Computed values

Within AM05, Ag2 Br4 Cl2 Sn1 [I4/mmm, no. 139] (remark: doubtful) is found to have a harmonic mean of the directional hole effective masses of 1.413 m_e.

C3 Si2 [R3m, no. 160] (ε_biax = +1.5% in the (0001) plane, all other strains zero) was studied in DFT-PBEsol, where its harmonic mean of the directional hole effective masses equals 0.601 m_e, its strain energy equals 7.768 meV per atom and its average in-plane stress (tensile positive) equals 8.303 GPa.

Bi1 K1 O2 [R-3m, no. 166] was studied in revPBE+D3(BJ), where its harmonic mean of the directional hole effective masses equals 2.281 m_e.

Within DFT-PBEsol, Al5 As3 P2 [R3m, no. 160] is found to have a harmonic mean of the directional hole effective masses of 0.271 m_e.